Calculated properties

r2SCAN meta-GGA predicts that As_S in Zn3SSe2 in Cc, #9 (1 out of 6) has an a of 6.866 Å, a b-axis lattice constant of 11.77 Å, a unit-cell edge length c of 6.870 Å, a mean dopant–neighbour distance over the 4 closest atoms of 2.390 Å and a relative variation of the volume per atom of 0.759 %. r2SCAN+D3(BJ) gives As substituting for Te in tetradymite (Bi2Te2S) in R-3m (1 in 14) an a of 4.239 Å, a unit-cell edge length c of 30.10 Å, a mean dopant–neighbour distance over the 3 closest atoms of 2.791 Å and a relative variation of the volume per atom of -1.921 %. r2SCAN meta-GGA predicts that Pb_Ga (site 4 of 4) in ordered In0.125Ga0.5Al0.375Sb in R3m, #160 (1 out of 16) has an a of 4.413 Å, a unit-cell edge length c of 86.11 Å, a mean dopant–neighbour distance over the 4 closest atoms of 2.910 Å and a relative variation of the volume per atom of 1.362 %. r2SCAN meta-GGA predicts that Sn_As in ordered Mg0.5Hg0.5SiAs2 in I-4, #82 (1 out of 20) has an a of 5.932 Å, a unit-cell edge length c of 10.93 Å, a mean dopant–neighbour distance over the 4 closest atoms of 2.662 Å and a relative variation of the volume per atom of 1.475 %. r2SCAN meta-GGA predicts that BaYAgSSe2 in Cmcm has an a of 4.241 Å, a b-axis lattice constant of 14.07 Å and a unit-cell edge length c of 10.49 Å. r2SCAN meta-GGA gives Al_Ge (next to 2 Ni, 2 Pt and 6 Ti) in NiPt2Ti3Ge3 in Imm2, #44 (1 out of 12) an a of 4.129 Å, a b-axis lattice constant of 12.39 Å, a unit-cell edge length c of 5.875 Å, a mean dopant–neighbour distance over the 10 closest atoms of 2.747 Å and a relative variation of the volume per atom of 0.326 %. r2SCAN meta-GGA gives Cs substituting for Rb in RbK4CuO2Se in P4/mmm (1 in 4) an a of 5.277 Å, a unit-cell edge length c of 9.151 Å, a mean dopant–neighbour distance over the 2 closest atoms of 2.849 Å and a relative variation of the volume per atom of 1.083 %. r2SCAN meta-GGA gives Ti_Ge in germanium (Ge) in P-3m1, #164 (1 out of 36) an a of 4.007 Å, a unit-cell edge length c of 6.621 Å, a mean dopant–neighbour distance over the 4 closest atoms of 2.517 Å and a relative variation of the volume per atom of 0.995 %. r2SCAN meta-GGA gives Ge_Si (site 1 of 3) in HP2-silicon(IV) sulfide in P21/c, #14 (1 out of 12) an a of 7.397 Å, a b-axis lattice constant of 7.538 Å, a unit-cell edge length c of 15.08 Å, a mean dopant–neighbour distance over the 4 closest atoms of 2.230 Å and a relative variation of the volume per atom of 0.696 %. r2SCAN+D3(BJ) gives InSb3SeTe5 in R3m, #160 an a of 4.224 Å and a unit-cell edge length c of 60.52 Å. r2SCAN meta-GGA predicts that Au_Pt (site 1 of 2) in NiPt2Ti3Si3 in P3m1, #156 (1 out of 8) has an a of 4.083 Å, a unit-cell edge length c of 10.02 Å, a mean dopant–neighbour distance over the 8 closest atoms of 2.571 Å and a relative variation of the volume per atom of 0.459 %. r2SCAN meta-GGA gives V2Cr2GaSe8 in Imm2 an a of 7.309 Å, a b-axis lattice constant of 7.366 Å, a unit-cell edge length c of 10.36 Å, a ρ of 5.405 g cm⁻³, an average nearest-neighbor distance of 2.440 Å and a minimum nearest-neighbour distance of 2.421 Å. DFT (PBEsol) predicts that Fe_Ni in MgCu2-type Ni2Np (with 6.25% iron) (remark: doubtful) has an a of 6.922 Å, a mean dopant–neighbour distance over the 6 closest atoms of 2.503 Å and a relative variation of the volume per atom of -0.373 %. r2SCAN meta-GGA gives Hg_Al (next to 4 P) in Al2In3NP4 in Cm, #8 (1 out of 6) an a of 6.799 Å, a b-axis lattice constant of 3.928 Å, a unit-cell edge length c of 16.32 Å, a mean dopant–neighbour distance over the 4 closest atoms of 2.525 Å and a relative variation of the volume per atom of 1.135 %. r2SCAN+D3(BJ) gives SnCd2MgO4 in Amm2, #38 an a of 3.710 Å, a b-axis lattice constant of 6.885 Å and a unit-cell edge length c of 9.254 Å. r2SCAN meta-GGA predicts that Nb_Mo in MoBi2O6 in P42/mnm, #136 (1 out of 4) has an a of 5.047 Å, a unit-cell edge length c of 10.24 Å, a mean dopant–neighbour distance over the 6 closest atoms of 2.007 Å and a relative variation of the volume per atom of 0.118 %.